Calculated properties

| Compound | System | Method | Remark | Net Si growth per cycle (400 °C) [atoms/nm²] | Net Ti growth per cycle (400 °C) [atoms/nm²] |
|---|---|---|---|---|---|
| two-step thermal ALD of TiSi₂ on Si/Ti-terminated C54-TiSi₂(131) (axes a < b < c) (Ti(CH₃CH(CH₃)O)4 pulse, then SiH₂I₂ pulse) | doses: 10 Pa for 2 s then 100 Pa for 10 s, with 5 s purges | a mean-field microkinetic model on rev-vdW-DF2 (worse than guessing on published processes) | this model missed its lab check; growth from the precursor alone may be false; the model has no sink for the precursor's carbon, so any that stays limits growth; saturation is unsure, as dense layers rebuild the surface; no growth of TiSi2, with solid SiC favoured; that may be false, as this functional puts deposition too far uphill | 0.00 | 0.00 |